crystal & space group & system & functional & remark & result \\
\hline
interstitial O in amorphous InGaZnO4 (cooled at 270 K/ps) & - & at a site where it rests at charge 0 as a peroxide ion, with O bonded to Ga at 1.95 Å, Zn at 2.02 Å, and O bonded to Zn at 1.95 Å, In at 2.15 Å & DD-PBE0 & a learned potential made the glass; not checked against measurements, and a related check on crystals missed; a single hole may be bound too weakly; one site in one model & effective Hubbard correlation energy U of the defect -0.75 eV \\
bare (0001) face of ruthenium & - & HfCl4 adsorbed on a full inhibitor layer of benzaldehyde (bound by benzaldehyde → C7H5O* + ½ H2; 2.5 per nm²), less one molecule per cell,, 1.57 nm² cell, gas at 10 Pa & transition-state theory on rev-vdW-DF2//r2SCAN+rVV10 & not checked against measurements; with estimated vibrations & log10 θ_mol,eq (fractional, non-reactive) at 250 °C -1.7 \\
alpha-quartz silica & - & interstitial hydrogen atom neighboring magnesium at the silicon position (H_i–Mg_Si), charge 0, spin 1/2, about C1 symmetry, nucleus: O with 1 Si at 1.62 Å and 1 Mg at 1.87 Å, 2.61 Å from the atom with the most spin & r2SCAN on HSE06 geometries & in a test radical the isotropic part was over 25% off the all-electron value & ¹⁷O isotropic hyperfine coupling constant -56.9 MHz; anisotropic ¹⁷O hyperfine coupling constant b (A∥ = a + 2b) -68.5 MHz \\
reaction NO* → N* + O* on Sc/Si-terminated ScSi(010) (axes c < a < b) & - & - & r2SCAN+rVV10//rev-vdW-DF2 & not checked against measurements; the program warned about an electronic state & surface reaction energy ΔE, each adsorbate in its own cell -2.40 eV \\
diamond-cubic Ge & Fd-3m & N on Ge's site, net spin 1 μB at charge 0 and 0 μB at charge -1, in a metastable form at charge 0 & DD-r2SCAN & - & configuration-coordinate difference ΔQ between the q = 0 and q = -1 equilibrium geometries 3.47 amu^½ Å; largest atomic displacement between the 0 and -1 charge states 0.42 Å \\
O-deficient site (V_O) with added S close to the a-Al2O3/a-InGaZnO4 interface & - & 5.1 Å into the amorphous Al2O3 from interface 1 & HISS & one site in one model; a nearby site is lower; a lower state of another sort isn't counted; a lower structure may be missing; includes a wider rearrangement of the stack; not checked against measurements & passivation reaction energy (negative if exothermic) exchanging atoms with orthorhombic S8 (Fermi level at mid-gap of amorphous InGaZnO4) 0.06 eV; passivation energy by reaction with H2S and release of H2, negative if exothermic, Fermi level at midgap of amorphous InGaZnO4 0.56 eV \\
pyridine adsorbed on a free monolayer of MoS2, with one top S in 16 missing & - & coverage 0.72 per nm², intact & ωB97M-V//r2SCAN+rVV10 & not checked against measurements & E_ads (negative for stable adsorption) -0.57 eV \\
hcp Ru(0001) / 12 atomic planes of O-terminated rutile RuO2(100) / hcp Ru(0001) junction & - & listed from the bottom up, matched at 12:5:12 surface cells, strained by up to 3%, close-packed rows parallel & LDA + Landauer transport & the same calculation in r2SCAN missed its lab check on sharp joins of pure metals; an idealized interface; a layer is distorted or partly rebuilt; its magnetic state is unsure; a lower structure may exist & spin-up areal resistance 5.39 fΩ m²; spin-down channel area-specific resistance 5.39 fΩ m² \\
initially bare monoclinic HfO2(-111), after replacing 3.1 O per nm² by 2 F each & - & reaction O(surface) + 2 HF(g) → 2 F(surface) + H2O(g), 1.31 nm² cell & RPBE//r2SCAN+rVV10 & not checked against measurements & cumulative average reaction energy up to this coverage, starting from zero -1.68 eV; mean energy change of the reaction on going from 1.5 nm⁻² to this coverage -1.50 eV \\
La interstitial in a-Al2SiO5 & - & mean over cells' lowest sites & r2SCAN+rVV10 on r2SCAN geometries & not checked against measurements; a learned potential made the glass; a charge between them is left out, as it didn't stay on the guest & (3+/1+) CTL above the VBM 3.18 eV \\
sinoite (disilicon dinitride oxide) & - & copper at the silicon position (Cu_Si), charge +1, spin 2, about C1 symmetry, nucleus: O with 1 Si at 1.61 Å and 1 Cu at 1.78 Å, 1.78 Å from the atom with the most spin & DD-PBE0 on HSE06 geometries & - & ¹⁷O isotropic hyperfine coupling constant -10.8 MHz; anisotropic ¹⁷O hyperfine coupling constant b (A∥ = a + 2b) 4.46 MHz; ∫(ρ↑ − ρ↓) dV over the atom's Voronoi cell 0.197 electrons \\
the aqueous half-reaction [MoOCl2(OH)(H2O)2] + H⁺ + e⁻ ⇌ [MoOCl2(H2O)3] & - & - & ωB97M-V/SMD//B3LYP-D4 with no outer waters & this method missed its lab check; the method's mean absolute error on like measurements is 0.49 V & E° vs SHE 0.09 V \\
monoclinic gallium oxide & - & native oxygen interstitial neighboring a native oxygen interstitial (O_i–O_i), charge -1, spin 1/2, about Ci symmetry, nucleus: Ga with 6 O at 1.94 to 2.11 Å, 4.26 Å from the atom with the most spin, mean of 2 alike & HSE06 hybrid DFT & this charge is never the stable one; the isotropic part lacks core polarization & A_iso(⁶⁹Ga) 4.03 MHz; dipolar hyperfine coupling T(⁶⁹Ga) (A∥ = A_iso + 2T) 1.34 MHz \\
ionizing collision of an electron with a free Si(SiCl3)Cl2 molecule producing Si(SiCl3)Cl + Cl⁺ + 2e & - & - & ωB97M-V//ωB97X-D3(BJ) & not checked against measurements & thermochemical onset at 0 K 16.33 eV \\
β-Si3N4(0001) with 6.0 surface NH2 and 6.0 surface NH species per square nanometre & - & reaction N-H* + GaMe3 → N-GaMe2* + CH4 (first ligand exchange), 1.50 nm² cell & transition-state theory on r2SCAN+rVV10 & this method missed its lab check on barriers & base-10 logarithm of the per-site rate (s⁻¹, per free site) of barrier crossing from the gas at 1 Torr and 100 °C -4.6; base-10 logarithm of the per-site rate (s⁻¹, per free site) of barrier crossing from the gas at 1 Torr and 200 °C -3.8; base-10 logarithm of the per-site rate (s⁻¹, per free site) of barrier crossing from the gas at 1 Torr and 300 °C -3.3; base-10 logarithm of the per-site rate (s⁻¹, per free site) of barrier crossing from the gas at 1 Torr and 400 °C -2.9; log10 k (s⁻¹) for barrier crossing from the adsorbed state, 100 °C -4.4; log10 k (s⁻¹) for barrier crossing from the adsorbed state, 200 °C -0.8 \\
gaseous tBuNH2 & - & name: tert-butylamine & ωB97M-V//ωB97X-D3(BJ) & - & N 2p contribution to the orbital from which the electron is removed in vertical ionisation 72 %; C 2p contribution to the orbital from which the electron is removed in vertical ionisation 16 %; N 2s contribution to the orbital from which the electron is removed in vertical ionisation 5 %; RMS radius of the vertically ionized orbital 1.4 Å \\
the gas-phase dissociative electron attachment e⁻ + Si2Me6 → SiMe3⁻ + SiMe3 & - & - & CCSD(T)//ωB97X-D3(BJ) & not checked against measurements & thermochemical onset at 0 K 2.53 eV \\
niobium trialuminide & I4/mmm & 0.2 at.% excess Al, D022 structure & RPBE + dilute-defect thermodynamics & the same calculation in r2SCAN missed its lab check on diffusion in compounds & in-plane (⟂ c) effective diffusion activation energy at 300 °C, Al vacancy mechanism, including formation and migration terms 3.19 eV; Arrhenius activation energy of D⊥c for the Al antisite-vacancy pair at 300 °C, including defect formation and migration 4.69 eV; Arrhenius activation energy of D⊥c for the Nb antisite-vacancy pair at 300 °C, including defect formation and migration 7.05 eV; effective activation energy of diffusion perpendicular to the c axis at 300 °C, Al interstitial mechanism, formation and migration included 4.13 eV \\
dangling bond of N3≡Ga• type near the SiO2 interface with both polar faces of Al0.25Ga0.75N & - & 0.6 Å into the Al0.25Ga0.75N from interface 1, the metal face, (0001), of Al0.25Ga0.75N against SiO2, total charge 0, reaction: Ga• + H2O → Ga-OH + H & LC-ωPBE & one path at one site in one model; the released atom ends up bonded, not free; an end point may not be fully relaxed; may include a change elsewhere in the stack; more than one step, with one saddle converged; the reactants have a lower arrangement; no saddle lies above both ends; not checked against measurements & activation energy of the forward reaction 1.94 eV \\
isolated Mo adatom on Ta(110) whose top layer contains Cr at a fraction of 1/4 & - & - & DFT (PBEsol) & the added element's arrangement is assumed & dTS(ad–Ta), shortest, lowest-barrier hop 2.37 Å; transition-state height above the clean surface's topmost atom, for the lowest-barrier hop 1.78 Å; Bader charge at the transition state of the lowest-barrier hop -0.33 e; adatom spin moment magnitude (Hirshfeld) at the lowest-barrier hopping saddle point 0.23 μ_B \\
Al3Sc & Pm-3m & free-standing 0.72 nm thick (110) film, 5 atomic layers, both faces Al-terminated, with 4.2 O atoms/nm² adsorbed in an ordered layer on the top face & RPBE on rescaled r2SCAN geometries & this method missed its lab check on elements' work functions & work function Φ averaged over both faces 3.93 eV \\
amorphous InGaZnO_x (In/Ga/Zn molar ratio 1/2/1) & - & O atom (bonded to 3 Ga; 2.94 Å from the defect) at an O vacancy holding one H (charge -1; as H on metal; the missing O was bonded to 3 Ga; nearest metals Ga at 1.4 Å, Zn at 2.0 Å, Ga at 2.3 Å, Zn at 3.0 Å and Ga at 3.2 Å) & LAK on r2SCAN geometries & such values missed their lab check; a learned potential made the glass; metals trap two of the electrons, and in HSE06 such forms are almost never as stable as charge +1 & ¹⁷O quadrupolar coupling constant C_Q 5.12 MHz \\
electron-impact polar dissociation of Co(NH2) gas to NH2⁻ + Co⁺ & - & - & B2GP-PLYP-D3(BJ)//ωB97X-D3(BJ) & not checked against measurements & thermochemical onset at 0 K 9.08 eV \\
diamond cubic silicon & - & substitutional carbon dopant neighboring a substitutional gold dopant (C_Si–Au_Si), charge 0, spin 1/2, about Cs symmetry, nucleus: Si with 4 Si at 2.36 Å, 3.87 Å from the atom with the most spin & HSE06 hybrid DFT & the isotropic part lacks core polarization & ²⁹Si principal hyperfine coupling constant (smallest in magnitude) -10.7 MHz; intermediate-magnitude principal value of the ²⁹Si hyperfine tensor -11.0 MHz; ²⁹Si HF tensor principal value Aii (largest in magnitude) -20.4 MHz \\